An O atom (neighbours In at 2.04 Å (which has 5 O), In at 2.04 Å (5 O), In at 2.13 Å (6 O); 2.35 Å from the defect) at an O vacancy (charge +2; the missing O was bonded to 3 In and 1 Zn; nearest metals In at 2.3 Å, In at 2.7 Å, Zn at 2.7 Å, In at 2.8 Å and In at 3.4 Å) in amorphous mixed oxide of indium, gallium and zinc in the atomic proportions 5:1:3 was studied in LAK on r2SCAN geometries (remark: such values missed their lab check; a learned potential made the glass; includes a lasting rearrangement of the glass), where its quadrupole coupling C_Q of ¹⁷O equals 5.27 MHz and its field-gradient asymmetry η equals 0.14. An O atom (bonded to 3 In and 1 Zn; 3.88 Å from the defect) at interstitial H (charge -1; as H on metal; nearest metals Zn at 1.5 Å, In at 2.2 Å, Zn at 2.5 Å, In at 2.6 Å and Zn at 2.8 Å) in amorphous indium zinc oxide with an atomic In:Zn ratio of 1:2 was studied in HSE06 on r2SCAN geometries (remark: such values missed their lab check; a learned potential made the glass; usually not the lowest form at this charge; includes a lasting rearrangement of the glass), where its quadrupole coupling C_Q of ¹⁷O equals 3.67 MHz. An O atom (bonded to 1 Ga and 2 Zn at 1.87 to 1.96 Å) in amorphous gallium zinc oxide with an atomic Ga:Zn ratio of 1:5 (defect-free, quenched sample 1) was studied in r2SCAN with semicore states (remark: such values missed their lab check; a learned potential made the glass), where its quadrupole coupling C_Q of ¹⁷O equals 3.32 MHz. An O atom (bonded to 1 In and 2 Ga; 3.84 Å from the defect) at interstitial H (charge -1; as H on metal; nearest metals In at 1.8 Å, In at 2.0 Å, Ga at 2.8 Å, In at 3.1 Å and Zn at 3.2 Å) in amorphous mixed oxide of indium, gallium and zinc in the atomic proportions 2:2:1 was studied in LAK on r2SCAN geometries (remark: such values missed their lab check; a learned potential made the glass; usually not the lowest form at this charge), where its quadrupole coupling C_Q of ¹⁷O equals 4.64 MHz.